At the HSE06 hybrid DFT level, Sb on C's site in 4H-SiC (space group P63mc) (on the 2b site with 4 Si neighbours at a mean 1.88 Å) shows a nearest-neighbour Sb–Si distance, charge state 0 of 2.32 Å and a distance of the Sb atom from the lattice site, charge 0 of 0.03 Å.